DFT (PBEsol) predicts that cadmium incorporated on the molybdenum sublattice (CdMo) in MoAl₅ [P6₃22] (1 of 6 replaced) has a mean density of states in a window of roughly ±0.4 eV centred on E_F of 0.299 states/eV per atom.

DFT (r2SCAN) gives zinc incorporated on the gallium sublattice (ZnGa) in NbRhCoGa [F-43m] (1 of 8 replaced) a mean density of states in a window of roughly ±0.4 eV centred on E_F of 0.285 states/eV per atom, a spin polarization around the Fermi energy of 87.41 %, a total spin moment m_s of the cell of 15 μ_B and a maximum local spin moment of 1.621 μ_B.

r2SCAN+SOC predicts that Y5ZrN6 [C2/m] has a mean density of states in a window of roughly ±0.4 eV centred on E_F of 0.125 states/eV per atom.

DFT (PBEsol) predicts that lead incorporated on the tin sublattice (PbSn) (next to 8 In and 4 Sn) in In₄Sn₅ [I4/mmm] (1 of 15 replaced) (remark: doubtful) has a mean density of states in a window of roughly ±0.4 eV centred on E_F of 0.462 states/eV per atom.